ordered Hg0.5Zn0.5Se (R3m), (0001) in-plane biaxial strain of +2% by optB86b-vdW -> lowest optical phonon frequency at Γ (imaginary shown as negative) 26.22 1/cm
ordered WSe1.5Te0.5 (Imm2) by PET-MAD-S 1.6+D3(BJ) (machine-learned potential) -> bulk modulus 42 GPa
Sb2Te3 (R-3m) by vdW-DF-cx -> formation energy per atom -0.1 eV/atom; vs observed: formation enthalpy = -56.5 kJ/mol (rhombohedral, 298 K)
rhombohedral BaTiO3 by HSE06 -> calculated E_g (direct) 4.485 eV; vs observed: BaTiO3 (tetragonal, P4mm): smallest direct gap = 3.05 eV (single crystal, 298 K, from k^2 extrapolation, optical absorption edge)
In3GaPAs3 (Pmm2) by PBEsol -> formation energy per atom -0.2 eV/atom
Al3PAs2 (I-4m2) by PBE -> lowest optical phonon frequency at Γ (imaginary shown as negative) 92.64 1/cm, direction-averaged optical dielectric constant 8.996, polarization-averaged long-wavelength refractive index 2.999
VNbO4 (Pbcn) by SevenNet-0 (machine-learned potential) -> lowest optical phonon frequency at Γ (imaginary shown as negative) -81.32 1/cm
Fe (I4/mmm), (001) in-plane biaxial strain of +2.4% by LDA -> DOS near E_F (about ±0.4 eV) 1.587 states/eV per atom, highest spin magnetic moment among all atomic sites 1.210 μB; vs observed: unstrained Fe (γ (fcc), Fm-3m): ordered moment = 0.7 μB (for Fe, approximate, metastable γ-Fe at low temperature)
GeS, sheet by PBEsol (remark: doubtful) -> unit-cell parameter b 4.015 Å
TaAl (P4/mmm) by TPSS -> DOS near E_F (about ±0.2 eV) 0.395 states/eV per atom, Fermi-surface average of v_F 5.912 10⁵ m/s
NaYSn2O6 (P4/mmm) by LDA -> calculated VBM–CBM gap 1.3 eV
InBaH3 (Pm-3m) by LDA -> calculated VBM–CBM gap 0.0 eV
CuMn2BiSe4 (Cm), -2% strain applied along the [010] axis by PBEsol -> net magnetic moment μ 0.0 μB/atom
CsCNS (Pnma), under +3.6% shear between [010] and [001] by PBEsol+D3(BJ) (remark: doubtful) -> orientationally averaged effective hole mass (harmonic average) 2.708 m0
SnGe (Pmma) by PBE (remark: doubtful) -> DOS near E_F (about ±0.2 eV) 0.087 states/eV per atom
V2RuFe (P4/mmm), +1.6% biaxial strain in the (100) plane, other dimensions held by PBEsol -> DOS near E_F (about ±0.2 eV) 1.221 states/eV per atom, spin polarisation near the Fermi level 43.11 %, highest spin magnetic moment among all atomic sites 1.396 μB, strain energy per atom 9.950 meV per atom, average in-plane stress (tensile positive) 8.180 GPa